Computed values

| Formula | Symmetry | Case | Theory | Remark | Result |
|---|---|---|---|---|---|
| Pd3Ag7 | P-1 | Zn substituting for Ag (site 3 of 4), 1 in 21 | r2SCAN+SOC | doubtful: it includes the strain energy of another functional's geometry | energy of substitution -0.6 eV |
| Cu2Nb | - | (110) thin film, film thickness ~10 Å, {100}-oriented with respect to the parent cubic axes, Co in place of the outermost Cu | HSE06 | - | workfunction 4.3 eV |
| FeIr3Ru | - | (001) thin film, thickness: approx. 10 Å, indexing: ordered cell, substitution: Co for outermost Ir | r²SCAN | doubtful | net magnetization 0.8 μ_B/atom |
| Al2Co3Cu | P4mm | - | r2SCAN+rVV10 | - | net magnetization 0.6 μ_B/atom |
| ClHNiO | R3m | (010) surface, 9.7 Å slab | HISS | - | net magnetization 0.5 μ_B/atom |
| CoHfScZn | P4mm | (110) surface, 6.7 Å slab | PBEsol | - | E_surf 1.7 J/m^2 |
| FeMoTa2 | Fm-3m | (110) surface, 8.8 Å slab | LDA | doubtful: it includes the strain energy of another functional's geometry | E_surf 3.1 J/m^2 |
| Sb2Sc6W | P-62m | (10-10) surface, 13.1 Å slab | r2SCAN+SOC | - | theoretical band gap 0.0 eV |